First-principles data

rock-salt MgO, C replacing O, charge +2, spin 1, about C2v symmetry, nucleus: Mg with 5 O at 1.90 to 2.16 Å and 1 C at 2.10 Å, 2.1 Å from the atom with the most spin, mean of 2 alike | r2SCAN on HSE06 geometries (remark: this charge is never the stable one; the isotropic part lacks core polarization) | isotropic HFCC of magnesium-25: 1.04 MHz | magnesium-25 anisotropic HFCC b defined by A∥ = a_iso + 2b: -0.81 MHz
sapphire (Al2O3), pair made of an Al vacancy defect and Mg replacing Al, charge -1, spin 1/2, about C1 symmetry, nucleus: Mg with 5 O at 1.90 to 2.07 Å, part of the defect, 3.74 Å from the atom with the most spin | r2SCAN on HSE06 geometries (remark: the ground state is unsure; the isotropic part lacks core polarization) | isotropic HFCC of magnesium-25: 0.10 MHz | magnesium-25 anisotropic HFCC b defined by A∥ = a_iso + 2b: -0.07 MHz
alpha-quartz SiO2 (P3221), F on O's site next to Mg on Si's site, charge 0, spin 1/2, about C1 symmetry, nucleus: Mg with 3 O at 1.82 to 1.99 Å and 1 F at 1.95 Å, part of the defect, 1.99 Å from the atom with the most spin | HSE06 (remark: HSE06, which gave the structure, may spread the hole too far; the isotropic part lacks core polarization) | isotropic HFCC of magnesium-25: 3.20 MHz | magnesium-25 anisotropic HFCC b defined by A∥ = a_iso + 2b: -0.29 MHz
bixbyite In2O3, pair made of Mg replacing In and F replacing O, charge +1, spin 1/2, on the In site with 6 O at a mean 2.18 Å, about C1 symmetry, nucleus: Mg with 5 O at 2.07 to 2.22 Å and 1 F at 2.14 Å, part of the defect, 2.22 Å from the atom with the most spin | r2SCAN on HSE06 geometries (remark: the isotropic part lacks core polarization) | isotropic HFCC of magnesium-25: 1.66 MHz | magnesium-25 anisotropic HFCC b defined by A∥ = a_iso + 2b: -0.16 MHz